amorphous form of In2O3, In atom (bonded to 6 O at 2.10 to 2.30 Å) (the lower in coupling of 2 such), quenched sample no. 1, free of defects by LAK on r2SCAN geometries (remark: such values missed their lab check, which had only other elements; a learned potential made the glass) → ¹¹⁵In C_Q -212 MHz
amorphous In-Ga-O with In:Ga = 1:1, In atom (bonded to 5 O; 3.76 Å from the defect) at an O vacancy holding two H (charge +2; as one H on metal and a hydroxyl; the missing O was bonded to 1 In and 2 Ga; nearest metals Ga at 1.8 Å, Ga at 1.9 Å, In at 2.4 Å, Ga at 3.4 Å and In at 3.8 Å) by r²SCAN (remark: such values missed their lab check, which had only other elements; a learned potential made the glass) → ¹¹⁵In C_Q -274 MHz, asymmetry parameter η of the electric field gradient tensor 0.85
InGaZnO4 in a low-density amorphous state at 5.53 g/cm³, In atom (bonded to 6 O at 2.06 to 2.42 Å), quenched sample no. 7, free of defects by r²SCAN (remark: such values missed their lab check, which had only other elements; a learned potential made the glass) → ¹¹⁵In C_Q -227 MHz, asymmetry parameter η of the electric field gradient tensor 0.58
amorphous In-Ga-Zn oxide (In:Ga:Zn = 2:1:2), In atom (bonded to 6 O; 2.84 Å from the defect) at interstitial H (charge -1; as a hydroxyl; nearest metals Zn at 2.3 Å, In at 2.5 Å, Zn at 2.5 Å, In at 2.6 Å and Ga at 2.7 Å) by LAK on r2SCAN geometries (remark: such values missed their lab check, which had only other elements; a learned potential made the glass; it may ionize in a larger cell; metals trap two of the electrons, and in HSE06 such forms are almost never as stable as charge +1; includes a lasting rearrangement of the glass) → ¹¹⁵In C_Q 151 MHz
amorphous mixed oxide of indium, gallium and zinc in the atomic proportions 2:1:1, In atom (bonded to 4 O; 3.44 Å from the defect) at an O vacancy holding one H (charge -1; as H on metal; the missing O was bonded to 3 In and 1 Zn; nearest metals Zn at 1.8 Å, In at 2.2 Å, In at 2.7 Å, In at 2.8 Å and In at 3.4 Å) by HSE06 on r2SCAN geometries (remark: such values missed their lab check, which had only other elements; a learned potential made the glass; it may ionize in a larger cell; metals trap two of the electrons, and in HSE06 such forms are almost never as stable as charge +1) → ¹¹⁵In C_Q -323 MHz
amorphous In-Ga-O with In:Ga = 3:1, In atom (bonded to 6 O at 2.03 to 2.56 Å), quenched sample no. 2, free of defects by r²SCAN (remark: such values missed their lab check, which had only other elements; a learned potential made the glass) → ¹¹⁵In C_Q -206 MHz, asymmetry parameter η of the electric field gradient tensor 0.49
amorphous mixed oxide of indium, gallium and zinc in the atomic proportions 1:1:4, In atom (neighbours O at 2.15, 2.18, 2.19, 2.26 and 2.43 Å; H at 1.77 Å; nearest metal Zn at 3.10 Å; 1.77 Å from the defect) at interstitial H (charge -1; as H on metal; nearest metals In at 1.8 Å, Ga at 2.4 Å, Zn at 2.6 Å, Zn at 2.7 Å and Ga at 3.3 Å) by LAK on r2SCAN geometries (remark: such values missed their lab check, which had only other elements; a learned potential made the glass; usually not the lowest form at this charge) → ¹¹⁵In C_Q -329 MHz, asymmetry parameter η of the electric field gradient tensor 0.57
amorphous mixed oxide of indium, gallium and zinc in the atomic proportions 1:1:2, In atom (bonded to 5 O at 2.09 to 2.16 Å), quenched sample no. 2, free of defects by HSE06 on r2SCAN geometries (remark: such values missed their lab check, which had only other elements; a learned potential made the glass) → ¹¹⁵In C_Q -191 MHz
amorphous mixed oxide of indium, gallium and zinc in the atomic proportions 4:2:3, In atom (bonded to 6 O; 3.94 Å from the defect) at an O vacancy holding one H (charge -1; as H on metal; the missing O was bonded to 3 In and 1 Zn; nearest metals In at 1.9 Å, In at 2.2 Å, In at 2.2 Å, In at 2.4 Å and Zn at 2.9 Å) by HSE06 on r2SCAN geometries (remark: such values missed their lab check, which had only other elements; a learned potential made the glass; it may ionize in a larger cell; metals trap two of the electrons, and in HSE06 such forms are almost never as stable as charge +1) → ¹¹⁵In C_Q -228 MHz
amorphous In-Ga-Zn oxide (In:Ga:Zn = 3:1:1), In atom (bonded to 6 O; 3.69 Å from the defect) at an O vacancy holding one H (charge +1; as H on metal; the missing O was bonded to 3 In; nearest metals In at 2.0 Å, In at 2.1 Å, In at 2.2 Å, In at 3.2 Å and Ga at 3.6 Å) by HSE06 on r2SCAN geometries (remark: such values missed their lab check, which had only other elements; a learned potential made the glass) → ¹¹⁵In C_Q -303 MHz
amorphous mixed oxide of indium, gallium and zinc in the atomic proportions 2:2:1, In atom (bonded to 5 O; 2.68 Å from the defect) at interstitial H (charge -1; as a hydroxyl; nearest metals Ga at 2.5 Å, In at 2.7 Å, Ga at 3.2 Å, In at 3.2 Å and Ga at 3.5 Å) by HSE06 on r2SCAN geometries (remark: such values missed their lab check, which had only other elements; a learned potential made the glass; it may ionize in a larger cell; metals trap two of the electrons, and in HSE06 such forms are almost never as stable as charge +1; includes a lasting rearrangement of the glass) → ¹¹⁵In C_Q 381 MHz
amorphous In-Zn-O with In:Zn = 5:1, In atom (bonded to 5 O and 1 H; to 5 O without the defect; 1.98 Å from the defect) at an O vacancy holding one H (charge +1; as H on metal; the missing O was bonded to 4 In; nearest metals In at 2.2 Å, In at 2.3 Å, In at 2.5 Å, In at 2.7 Å and Zn at 2.9 Å) by HSE06 on r2SCAN geometries (remark: such values missed their lab check, which had only other elements; a learned potential made the glass; the sign means little, as η is near 1) → ¹¹⁵In C_Q 240 MHz
amorphous In-Ga-Zn oxide (In:Ga:Zn = 5:1:3), In atom (bonded to 6 O at 2.12 to 2.44 Å), defect-free, quenched sample 3 by LAK on r2SCAN geometries (remark: such values missed their lab check, which had only other elements; a learned potential made the glass) → ¹¹⁵In C_Q 194 MHz
amorphous mixed oxide of indium, gallium and zinc in the atomic proportions 1:3:2, In atom (bonded to 4 O; to 5 O without the defect; 3.12 Å from the defect) at an O vacancy holding two H (charge +2; as one H on metal and a hydroxyl; the missing O was bonded to 2 Ga and 1 Zn; nearest metals Ga at 1.9 Å, Ga at 2.0 Å, Zn at 2.9 Å, Ga at 3.3 Å and Ga at 3.3 Å) by LAK on r2SCAN geometries (remark: such values missed their lab check, which had only other elements; a learned potential made the glass) → ¹¹⁵In C_Q 234 MHz
amorphous mixed oxide of indium, gallium and zinc in the atomic proportions 10:1:1, In atom (bonded to 6 O; 3.68 Å from the defect) at interstitial H (charge -1; as a hydroxyl; nearest metals In at 2.6 Å, In at 2.6 Å, In at 2.8 Å, In at 2.9 Å and In at 3.0 Å) by HSE06 on r2SCAN geometries (remark: such values missed their lab check, which had only other elements; a learned potential made the glass; it may ionize in a larger cell; metals trap two of the electrons, and in HSE06 such forms are almost never as stable as charge +1; includes a lasting rearrangement of the glass) → ¹¹⁵In C_Q 172 MHz
amorphous In-Ga-Zn oxide (In:Ga:Zn = 4:1:1), In atom (bonded to 5 O at 1.99 to 2.40 Å), defect-free, quenched sample 2 by LAK on r2SCAN geometries (remark: such values missed their lab check, which had only other elements; a learned potential made the glass) → ¹¹⁵In C_Q 367 MHz